Calculated properties

compound; space group; case; method; remark; result
perovskite SrZrO3 with 1 Al for Zr and 1 F for O in 8 formula units; -; lowest arrangement found, stress-free, space group P1, pseudocubic axes a ≤ b ≤ c; DFT (LDA); not checked against measurements; "length of lattice vector a 4.017 Å; lattice constant b 4.021 Å; c-axis lattice constant 4.035 Å; volume per f.u. 65.17 Å^3; average bond angle at anions shared by neighboring octahedra 156.3 degrees; largest absolute difference between a cell angle and 90° 0.2 degrees"
Ce-substituted In2O3 (Ia-3, 6.25% of the In sublattice, dopant concentration 1.9×10²¹ cm⁻³); -; r2SCAN cell dimensions of the dopant-free crystal, periodic neutral dopants on 6-coordinate sites with O ligands, local point group 2, spin-orbit effects excluded; DFT-r2SCAN; "the same calculation in HSE06 missed its lab check; another form is close in energy, and other methods may prefer it; the band is ill-defined, so it's taken as rigid; dopant states pin the Fermi level, so the carrier count is an estimate"; "Fermi level position with respect to the valence band edge (E_F − E_v) 2.943 eV; shift of the absorption edge to higher energy 1.306 eV"
interstitially incorporated Ag in amorphous Al3O3N; -; q = +1, mean over supercells; HSE06 on r2SCAN geometries; "not checked against measurements; a learned potential made the glass; a lower path may be missing"; barrier to diffuse 10 Å from its lowest-energy site 2.46 eV
α-cristobalite SiO2(101) with 4.9 single silanols per nm²; -; band of the umbrella of CH3 bonded to Si (3 modes per cell) at the reacting site before the step O-SiMe3* + SiH2(NEt2)2 → O-SiH2(NEt2)* + SiMe3(NEt2) (earlier: SiMe3(NMe2) binds at O-H and loses NMe2 as HNMe2), 1.6 nm² cell; rev-vdW-DF2; not checked against measurements; IR intensity per cell with the field normal to the surface 17 km/mol
hydrogenated amorphous silicon carbide (SiC:H) with 42% H (modelled as Si40C44H60); -; reaction Si-CH3 + HBr → Si-Br + CH4 of one molecule with one Si-CH3 bond, at one 1.88 Å bond picked for a low transition state, with the attacked Si bonded to 4 C, and the leaving C to 3 H and 1 Si at angles of 106°, 108° and 120° to the bond, at the transition state; r2SCAN+rVV10; the glass is a bond-switching model; "imag. freq. (rest of host fixed) 490 cm^-1; Si(attacked)–C(leaving) distance 2.12 Å; d(Si–Br) between the attacked atom and the Br from the molecule 3.61 Å; d(Br_molecule–H_transferred) 1.87 Å; interatomic distance between the departing C and the migrating H 1.27 Å"
bare Rh(111); -; ordered monolayer of the carboxylic acid C7H6O2 (R-COOH → RCOO* + ½ H2, R = phenyl), 4.6 molecules per nm², 2 per cell; BEEF-vdW on rev-vdW-DF2 geometries; not checked against measurements; "energy change per molecule on reaction of the gas with the uncoated surface (negative if energy is released) -0.73 eV; work function of the bare surface 5.36 eV"
tetragonal P42/nmc HfO2 with Mg and Nb substituting 3.12% and 6.25% of the cations, respectively; -; zero pressure, one Hf29Nb2MgO64 SQS; r2SCAN+rVV10; "this method missed its lab check; the cell is held, and may deform if free; functionals disagree widely"; "tr(ε^S)/3 (static, relative) 68.7; minimum principal value of the static relative permittivity tensor at fixed strain 17.5; intermediate principal static κ at fixed strain 87.3; largest principal static dielectric constant at fixed strain 101.5"
the gas-phase ligand exchange Cu(P(CH3)3)(acac) + Zn(C2H5)2 → Cu(P(CH3)3)(C2H5) + Zn(C2H5)(acac); -; acac: acetylacetonate; ωB97X-D3(BJ); -; "Cu-C distance (new bond, first product) 1.95 Å; first-product Mayer bond order for the newly created Cu–C bond 1.00; Hirshfeld charge of Cu in the first product 0.19 e; length of the new zinc–oxygen bond in the second reaction product 1.95 Å; Mayer bond order (MBO) of the newly formed Zn–O bond in the second product 1.01; Hirshfeld charge at the Zn center of the second product 0.51 e"
the aqueous cleavage of the Si-O bond of Si(OH)F2-OSi(OH)3 (a cluster model of SiO2) by HO2⁻ (keeping its O-O bond); -; 3 further explicit waters, etchant at 1 mol/L, associative path; PBE0-D3(BJ)/SMD//B3LYP-D4; "this method missed its lab check; in ωB97M-V/SMD it lies below a neighboring minimum, so is no barrier from that side"; Gibbs free energy of the fourth transition state (Si-O bond cleavage) relative to the separated reactants at 25 °C 9.8 kJ mol⁻¹
α-Ga2O3 (R-3c) with Al on 6.25% of the Ga sites (2.6×10²¹ cm⁻³); -; periodic array of neutral dopants, at the undoped r2SCAN lattice, no spin-orbit coupling; LAK on r2SCAN geometries; not checked against measurements; "conduction electron group velocity as a fraction of the undoped band's at the filling level for one electron per dopant atom, corrected for folding by the dopant superlattice 0.99; spectral weight retained by the unfolded CB at the energy that one electron per dopant would fill it to 98 %; proportion of conduction-band wavefunction weight on Al sites at E_F assuming one electron per dopant 0.8 %; replaced-atom character of the undoped conduction band at the energy corresponding to a filling of one electron per dopant 3.3 %"
surface obtained from bare amorphous Al2O3 by removing 7.2 O per nm² and filling the vacated sites with S; -; 1.11 nm² slab cell; r2SCAN+rVV10; "a rebuilt layer, which a real surface needn't reach; one patch of a glass that a learned potential made"; number of cleaved back bonds in the supercell 4
wurtzite Al0.67Sc0.33N(0001) capacitor with short-circuited Mo(110) electrodes; -; 8 cation planes thick, ordered alloy with zigzag chains of the rarer cation, bcc Mo strained to fit the film, abrupt single-domain model, polarized from bottom to top, with one N vacancy in the layer of cation plane 7 from the bottom, one per 83 Å², neutral cell; r2SCAN+rVV10; not checked against measurements; "distance from the vacancy to the nearest Sc atom after relaxation 1.96 Å; distance from the vacancy to the nearest Al atom after relaxation 1.98 Å"
TaCp(CO)4 adsorbed on N-terminated ε-TaN(10-11); -; -; RPBE//rev-vdW-DF2; the same calculation in rev-vdW-DF2 missed its lab check on binding energies; "Gibbs free energy change on adsorption (harmonic) at 200 °C and 10 Pa 0.32 eV; Gibbs free energy change on adsorption (harmonic) at 300 °C and 10 Pa 0.65 eV; Gibbs free energy change on adsorption (harmonic) at 400 °C and 10 Pa 0.98 eV"
initially bare Mo(211), after adsorbing 8.3 N per nm²; -; reaction NH3(g) → N(surface) + 3/2 H2(g), 0.97 nm² cell; RPBE//r2SCAN+rVV10; "r2SCAN+rVV10 missed its lab check; a rebuilt layer, which a real surface needn't reach; r2SCAN+rVV10's magnetism here may be an artefact"; average reaction energy from zero to this coverage -0.35 eV
gaseous Sc(SiMe3)Cl2; -; name: dichloro(trimethylsilyl)scandium; binary-encounter-Bethe (BEB) theory on G0W0 levels//ωB97X-D3(BJ); not checked against measurements; "Maxwellian EII rate coefficient at kT_e = 2 eV 7.8e-16 m³/s; Maxwellian EII rate coefficient at kT_e = 3 eV 6e-15 m³/s; Maxwellian EII rate coefficient at kT_e = 5 eV 3.7e-14 m³/s; Maxwellian EII rate coefficient at kT_e = 10 eV 1.8e-13 m³/s"
ZnTe (zinc telluride); -; phosphorus-for-tellurium substitution next to a tellurium vacancy defect, charge +1, Cs symmetry, local vibrational mode: the 4th highest of 4, mostly of atoms other than the defect's P; DFT-r2SCAN; -; "greater of the fractional contributions to the mode kinetic energy from the 2 Zn neighbours 2.32 Å away from the P of the defect 0.20; fraction of the mode's kinetic energy on a Zn atom 2.32 Å from the defect's P atom (smaller fraction of 2 such atoms) 0.20; fraction of the mode's kinetic energy on a Zn atom 2.27 Å from the defect's P atom 0.20; fraction of the mode's kinetic energy on a Zn atom 2.34 Å from the defect's P atom 0.14; kinetic energy distribution (KED) fraction for one zinc atom in the vicinity of the defect 0.02"
initially bare HfN(100), after adsorbing 29.4 F per nm²; -; 0.81 nm² cell; r2SCAN+rVV10; "a rebuilt layer, which a real surface needn't reach; the slab may be too thin"; number of cleaved back bonds in the supercell 34
(0001) face of wurtzite-structure ZnO after hydroxylation, carrying 5.6 OH bridges per nm²; -; "surface O atom (bonded to H and 2 Zn; accepting an H bond from O; 0.2 Å above the adsorbate-free surface's top heavy atom) beside reacted ZnEt2 (split into C2H5Zn (on O) and C2H5 (on Zn)), areal coverage of 0.92 per square nanometer"; r2SCAN on r2SCAN+rVV10 geometries; "the slab has an unscreened polarization field; other products may be lower"; "Bader effective charge of oxygen in the ground state -1.28 e; Q_Bader of O (final state, incl. core-hole charge) -0.80 e"
aqueous cleavage of the Si-O bond of Si(OH)3-OC2H5 (a cluster model of deposited SiO2) by water (helped by H3PO4); -; with 3 extra explicit water molecules and 1 M etchant, via an associative route; ωB97M-V/C-PCM//B3LYP-D4; this method missed its lab check; "G(reactant complex) − G(separated reactants) at 25 °C 29.2 kJ mol⁻¹; G(first intermediate, adduct) − G(separated reactants) at 25 °C 68.7 kJ mol⁻¹; relative free energy of the second transition structure (H transfer) at 25 °C, with the sum of the isolated reactants set to zero 71.3 kJ mol⁻¹; Gibbs free energy of the second intermediate (adduct) relative to the separated reactants at 25 °C 68.5 kJ mol⁻¹; product-complex free energy at 25 °C, referenced to the free reactants 5.5 kJ mol⁻¹"
amorphous In-Ga oxide (In:Ga = 2:1); -; "In atom (bonded to 6 O; to 5 O without the defect; 3.97 Å from the defect) at interstitial H (charge +1; as a hydroxyl; nearest metals In at 2.5 Å, In at 2.6 Å, In at 2.8 Å, Ga at 2.8 Å and In at 3.1 Å)"; LAK on r2SCAN geometries; "such values missed their lab check, which had only other elements; a learned potential made the glass"; ¹¹⁵In C_Q 319 MHz
tetragonal perovskite lead(II) titanate; -; vanadium-for-lead substitution; DFT-r2SCAN; -; "Bader charge on V for defect charge state q = +3 2.27 e; Bader charge on V for defect charge state q = +1 1.86 e; Bader charge on V for defect charge state q = 0 1.53 e"
SiO2 on Si(001); -; Si dangling bond (backed by three Si, a centre of the Pb family) near the interface, 0.9 Å into the Si from interface 1, total charge 0, reaction: Si-Cl + H2O → Si-OH + HCl; HISS; "one path at one site in one model; not checked against measurements"; E_rel of the initial state (ref. charge-neutral passivated site alone and free H2O) -0.03 eV
isolated slab with 10 metal-atom layers built from bulk P42/nmc HfO2 in the (112) orientation; -; indices in the a, b, c = 3.6, 3.6, 5.2 Å setting, adsorbate-free; r2SCAN+rVV10; "the same calculation in HSE06 missed its lab check; it may have no barrier to the lower form; only metastable; the k-mesh can miss a band edge"; ionization energy from the bulk VBM averaged over both surfaces 7.32 eV
MoN; Pnma; He trapped at a vacancy of Mo, He next to 6 N and 4 Mo; DFT-r2SCAN; not checked against measurements; "interstitial He–vacancy binding energy without zero-point correction (positive = attractive) 3.03 eV; binding energy E_b between the vacancy and the He interstitial (zero-point vibrations included, positive if binding is favourable) 3.08 eV"
glassy WO3; -; reaction W-O + H2S → W-SH + H-O of one molecule with one W-O bond, molecular precursor state at one 105° W–O–W bridge selected for a low transition state, bond to be broken 1.94 Å, 5 O on the attacked W, 2 W on the leaving O; r2SCAN+rVV10; "a learned potential made the glass; other bonds change too; its cells are open ones, with large voids"; "W(attacked)–O(leaving) distance 1.97 Å; d(W–S) between the attacked atom and the S from the molecule 2.70 Å; d(S_molecule–H_transferred) 1.35 Å; interatomic distance between the departing O and the migrating H 2.79 Å"
amorphous indium gallium zinc oxide with an atomic ratio of In:Ga:Zn = 1:1:4; -; "Zn atom (bonded to 4 O; 2.82 Å from the defect) at interstitial H (charge -1; as H on metal; nearest metals Zn at 1.7 Å, In at 2.0 Å, Zn at 2.8 Å, In at 3.3 Å and Zn at 3.4 Å)"; DFT-r2SCAN; "such values missed their lab check; a learned potential made the glass; usually not the lowest form at this charge"; "electric quadrupole interaction constant C_Q(⁶⁷Zn) 21.9 MHz; quadrupole asymmetry parameter η 0.68"
gaseous SiH3(dmae); -; name: (2-dimethylaminoethoxy)silane; G0W0@ωB97X-D3(BJ)//ωB97X-D3(BJ); not checked against measurements; "binding energy of occupied level 16, counted from the highest, with levels of like energy grouped 21.6 eV; binding energy of occupied level 17, counted from the highest, with levels of like energy grouped 23.3 eV; binding energy of occupied level 18, counted from the highest, with levels of like energy grouped 24.2 eV; binding energy of occupied level 19, counted from the highest, with levels of like energy grouped 29.0 eV; binding energy of occupied level 20, counted from the highest, with levels of like energy grouped 31.0 eV"
amorphous indium gallium zinc oxide with an atomic ratio of In:Ga:Zn = 3:2:1; -; "In atom (neighbours O at 2.14, 2.14, 2.15, 2.18 and 2.22 Å; nearest metal Ga at 3.03 Å; 2.02 Å from the defect) at an O vacancy (charge +2; the missing O was bonded to 3 In; nearest metals In at 2.0 Å, In at 2.3 Å, In at 2.4 Å, Ga at 3.1 Å and Ga at 3.4 Å)"; LAK on r2SCAN geometries; "such values missed their lab check, which had only other elements; a learned potential made the glass"; "¹¹⁵In C_Q 228 MHz; quadrupole asymmetry parameter η 0.50"
4H-carborundum; -; titanium-for-carbon substitution, 4H, Ti on the C(h) site, off-center (interstitial–vacancy-like), q = +1, 1 unpaired electron, 1×10²⁰ cm⁻³, no free-carrier scattering, T = 300 K, RTA; HSE06 (partly with r2SCAN force constants) + T-matrix and Boltzmann transport; "the same calculation in r2SCAN missed its lab check on dopants that give free carriers; the defect's scattering is probably a little low; leaves out scattering by the defect's spin or reorientation; from a small supercell, whose images affect the defect strongly"; "vibrational frequency below which modes carry 50% of the phonon heat flux 2.4 THz; phonon mean free path ℓ at which the normalised accumulated κ is 50% 2200 nm"
Si0.25Ge0.75(001)-2×1 (clean); -; "band of the Si-P stretch of PH2 bonded to Si (mixed with the motion of the slab's own bonds; one mode per cell) at the reacting site after the step PH3(g) → PH2* + H* (at the two atoms of one dimer (bare Si and bare Si)), 2.5 nm² per periodic cell"; r2SCAN+rVV10; "not checked against measurements; the product may have lower forms"; IR intensity per cell with the field normal to the surface 2.9 km/mol
amorphous indium gallium zinc oxide with an atomic ratio of In:Ga:Zn = 4:1:1; -; "In atom (bonded to 6 O; 3.07 Å from the defect) at an O vacancy holding one H (charge -1; as H on metal; the missing O was bonded to 3 In; nearest metals In at 1.4 Å, In at 2.2 Å, In at 2.6 Å, In at 3.6 Å and Ga at 3.8 Å)"; DFT-r2SCAN; "such values missed their lab check, which had only other elements; a learned potential made the glass; metals trap two of the electrons, and in HSE06 such forms are almost never as stable as charge +1; includes a lasting rearrangement of the glass"; "¹¹⁵In C_Q 234 MHz; quadrupole asymmetry parameter η 0.34"
gas-phase silyl group transfer between CrO2Cl2 and SiH2Cl2 producing CrO2(SiHCl2)Cl and HCl; -; -; PW6B95-D3(BJ)//ωB97X-D3(BJ); "not checked against measurements; a species has a lower, rearranged form"; ΔH_r(T = 298 K) 38.1 kJ mol⁻¹